FeIrCo4 in Pmmm, Al substituting for Fe, 1 in 6 by PBEsol (remark: not the ground state) → density of states within about 0.4 eV of the Fermi level 1.410 states/eV per atom, spin polarisation near the Fermi level -19.03 %, net spin moment of the cell 43.46 μB, largest spin moment on one atom 2.520 μB
Ba4In4AsP3 in #6 by r2SCAN → density of states within about 0.4 eV of the Fermi level 0.176 states/eV per atom, energy of mixing from BaInP and BaInAs in the Pnma structure 1.300 meV/atom
HfTi4NbN6 in #6 by r2SCAN+SOC → density of states within about 0.4 eV of the Fermi level 0.393 states/eV per atom
Hf3Co3Ga in #63, neutral missing Co atom (9-fold site), 42-atom supercell by HISS → density of states within about 0.4 eV of the Fermi level 0.483 states/eV per atom
Ti2MoAl5 in #123, neutral Mo on the Ti site (site 2 of 2), 32-atom supercell by HSE06 → density of states within about 0.4 eV of the Fermi level 0.356 states/eV per atom
Sr4MgZn3 in #25, neutral missing Zn atom (7-fold site), 32-atom supercell by vdW-DF2 → density of states within about 0.4 eV of the Fermi level 0.901 states/eV per atom
Fe6PtNi5 in #65 by r2SCAN+rVV10 → density of states within about 0.4 eV of the Fermi level 0.624 states/eV per atom, spin polarisation near the Fermi level -55.83 %, largest spin moment on one atom 3.034 μB
Fe4AlSi3 in #123, neutral missing Si atom (site 2 of 3), 32-atom supercell by r2SCAN+rVV10 → density of states within about 0.4 eV of the Fermi level 0.764 states/eV per atom
Hf5ZrN6 in #155 by HSE06 → density of states within about 0.4 eV of the Fermi level 0.202 states/eV per atom
GeSi7 in #166, Sb replacing Ge, +0.8% equibiaxial strain in (0001) ∥ cubic {111}, replacing 1 in every 4 by PBEsol → density of states within about 0.4 eV of the Fermi level 0.451 states/eV per atom
YSc2 in P-3m1 by WC → density of states within about 0.4 eV of the Fermi level 1.776 states/eV per atom
Pd2Ni3GeSi3 in #38 by WC → density of states within about 0.4 eV of the Fermi level 0.358 states/eV per atom
YRhBi2 in #12, Ag replacing Rh, 1 of 8 replaced by HSE06 (remark: doubtful: the cells may differ in a second way, such as a distortion that only some of them made, so their differences needn't come from the stated change) → density of states within about 0.4 eV of the Fermi level 0.397 states/eV per atom
Y2FePt3Si4 in C222, In substituting for Si (site 1 of 3), 1 in 12 by HSE12s (remark: doubtful: the average over energy may be far from the value at the Fermi level itself, and can even change the other way) → density of states within about 0.4 eV of the Fermi level 0.301 states/eV per atom
Pd9Cu2Bi in P4/mmm by SG4 → density of states within about 0.4 eV of the Fermi level 0.848 states/eV per atom
6R-TaS2 in R3m, Ti substituting for Ta (site 1 of 2), 1 in 8 by r2SCAN (remark: doubtful: the cells may differ in a second way, such as a distortion that only some of them made, so their differences needn't come from the stated change) → density of states within about 0.4 eV of the Fermi level 0.464 states/eV per atom
ScHf3Zr2 in #189, neutral missing Zr atom, 48-atom supercell by r2SCAN → density of states within about 0.4 eV of the Fermi level 0.871 states/eV per atom
Mn2IrSi in #216, Ge replacing Si, 1 of 8 replaced by PBEsol → density of states within about 0.4 eV of the Fermi level 0.653 states/eV per atom, spin polarisation near the Fermi level 81.67 %, net spin moment of the cell 23.99 μB, largest spin moment on one atom 2.895 μB
BaTa3NbO6 in #47 by r2SCAN → density of states within about 0.4 eV of the Fermi level 0.193 states/eV per atom, energy of mixing from BaNb4O6 and BaTa4O6 in the P4/mmm structure -4.110 meV/atom
TiNi2Si6 in #12 by HSE06 → density of states within about 0.4 eV of the Fermi level 0.294 states/eV per atom
La3Pt2 in #148, neutral Pt on the La site (14-fold site), 30-atom supercell by optB88-vdW → density of states within about 0.4 eV of the Fermi level 0.841 states/eV per atom
RhPt2Bi4 in C2/m, neutral Rh-on-Bi antisite (5-fold site), 28-atom cell by PBEsol → density of states within about 0.4 eV of the Fermi level 0.610 states/eV per atom
NbWSe3Te in #156, neutral missing Te atom (site 2 of 2), 48-atom supercell by HSE06 (remark: doubtful: the cells may differ in a second way, such as a distortion that only some of them made, so their differences needn't come from the stated change) → density of states within about 0.4 eV of the Fermi level 0.335 states/eV per atom
Pt2NiAl3 in #115, Zn replacing Pt, 1 of 8 replaced by HSE12s → density of states within about 0.4 eV of the Fermi level 0.376 states/eV per atom
Cr3Ge in Pm-3n, Cu substituting for Ge, 1 in 8 by r2SCAN → density of states within about 0.4 eV of the Fermi level 0.698 states/eV per atom
Fe5Si3 in I4/mcm, As substituting for Si (next to 8 Fe and 2 Si), 1 in 12 by HSE06 → density of states within about 0.4 eV of the Fermi level 0.251 states/eV per atom, spin polarisation near the Fermi level 0.03 %, net spin moment of the cell 40.91 μB, largest spin moment on one atom 2.362 μB
RuCo4Rh4 in #8 by PBEsol → density of states within about 0.4 eV of the Fermi level 1.478 states/eV per atom, spin polarisation near the Fermi level -5.91 %, largest spin moment on one atom 1.338 μB, energy of mixing from RuRh8 and RuCo8 in the I4/mmm structure 41.94 meV/atom
Ta5Ti3C8 in #160, P replacing C (site 2 of 8), doped with 12.5% phosphorus by r2SCAN+SOC → density of states within about 0.4 eV of the Fermi level 0.346 states/eV per atom
TiNbC in R3m, Si substituting for C (site 2 of 2), 1 in 8 by HSE06 → density of states within about 0.4 eV of the Fermi level 0.473 states/eV per atom
Ag5Cu4 in #146, Au replacing Ag (site 1 of 3), doped with 20% gold by HSE06 → density of states within about 0.4 eV of the Fermi level 0.236 states/eV per atom
Y4Ge2N in I4/mmm, Sn substituting for Ge, 1 in 10 by LDA → density of states within about 0.4 eV of the Fermi level 0.619 states/eV per atom
Hf2Zr4CN5 in #47, As replacing N (site 1 of 3), 1 of 20 replaced by PBEsol → density of states within about 0.4 eV of the Fermi level 0.310 states/eV per atom